First-principles data

crystal & space group & theory & remark & E_form [eV per atom] \\
\hline
RhSn & P213 & AM05 & doubtful: it includes the strain energy of another functional's geometry & -0.51 \\
barium plumbate (BaPbO3) & R-3 & r²SCAN+rVV10 & - & -1.91 \\
ordered HfGe0.5Si0.5O4 & Cmm2 & MACE-MPA-0 (machine-learned potential) & - & -2.90 \\
In3AlP2As2 & Pmm2 & SOGGA & - & -0.20 \\
β-SrHN & - & vdW-DF-cx & - & -0.99 \\
RhRu2Al3 & P4/mmm & PET-OMat-S (machine-learned potential) & - & -0.80 \\
ordered BiSbS1.5Te1.5 & R-3m & rVV10 & - & -0.29 \\
Sc2SiGeSe6 & R3 & HSE06+D3(BJ) & - & -1.19 \\